compound; case; functional; shortest C-Si distance (adsorbate C, surface Si) [Å]; longest Ni-C bond length in the adsorbate [Å]; r_max(C–C), adsorbate-internal bonds [Å]
NiCp2 adsorbed on Ni/Si-terminated NiSi(111) precovered with 3.9 I per nm²; surface cell area 1.54 nm²; rev-vdW-DF2; 1.95; 2.15; 1.56